According to DFT-HSE06, In_Zn in Zn2TiMg (#123) (1 out of 16) has a D(E) averaged from about 0.4 eV below to about 0.4 eV above EF of 0.425 states/eV per atom.
According to DFT-r2SCAN, V_Rb[0] in OsRb2F6 (#164) (calculated in a cell of 27 atoms) (remark: doubtful: the cell's symmetry or starting geometry may have kept it from a lower structure) has a highest spin moment of any atom of 1.343 Bohr magnetons.